Computed values

CsO8 [C2/m] by DFT (r2SCAN) => average Bader volume of Cs 36.0 Å^3, average Bader volume of O 14.3 Å^3
BaGePtZn2 [I4mm] by DFT (r2SCAN) => elastic shear modulus 28.8 GPa, modulus of elasticity 76.4 GPa, Poisson's coefficient ν 0.33, volumetric mass density 8.41 g/cm3, bulk modulus 73.0 GPa, universal elastic anisotropy (A_U) 0.74
ordered Ba0.5Sr0.5GaAl [P4mm] by DFT (r2SCAN) => real part of the dielectric function at 633 nm 7.7, absorptive part ε_2 of the complex permittivity for 633 nm light 31
BeCl6K2Mn [R32] by r²SCAN+U+rVV10 => electron effective mass in the ab plane 2.3 m0, effective electron mass in the c direction 1.4 m0
CoPd12Sn3 [P4/mmm] by DFT (r2SCAN) => average Bader volume of Co 11.3 Å^3, average Bader volume of Pd 16.0 Å^3, average Bader volume of Sn 15.4 Å^3
CsGaO4Sr2 [Cmcm] by DFT (r2SCAN) => energy offset between the first and second valence bands 0.00 eV
Cs3Ag2I7 [I4/mmm] by r²SCAN+rVV10 => reflectance at a wavelength of 450 nm 7 %, reflectance at a wavelength of 550 nm 3 %, reflectance at a wavelength of 633 nm 10 %, reflectance at a wavelength of 650 nm 11 %
Cs2SCl6 [Fm-3m] by r²SCAN+rVV10 => density-of-states mass of conduction electrons 1.6 m0, effective density of states at the conduction band edge at room temperature 5.1e+19 cm⁻³, energy separation to the next conduction band 0.80 eV, m_h 2.8 m0, density of states effective mass of holes 9.5 m0, 300 K effective density of valence-band states N_V 7.4e+20 cm⁻³